formula  system  functional  remark  excess normal force per unit width per face along the 5.04 Å cell edge (positive in tension) [N/m]  excess in-plane normal force per unit width per face perpendicular to the 5.04 Å cell edge (positive in tension) [N/m]  absolute excess shear stress per surface along the 5.04 Å lattice vector [N/m]
a free-standing (001) film of 6 cation layers cut from polar orthorhombic (Pca21) Hf0.5Zr0.5O2  polar axis c, Hf and Zr in alternate planes, 1×2 cell, with 3 × (OH⁻ added on the positive face and H⁺ added on the negative face) per 53 Å² cell  r²SCAN+rVV10  not checked against measurements; includes the effect of the field from its faces' net charge  1.58  0.78  1.41
t-HfO2 (001) slab in vacuum (P42/nmc, 6 cation layers)  H2O adsorbed on both surfaces at 3 per 25 Å² each, indexed to lattice parameters 3.6, 3.6 and 5.2 Å  r²SCAN+rVV10  not checked against measurements; the film left that phase as it relaxed, and what it became depends on the search  -7.92  -6.50  0.71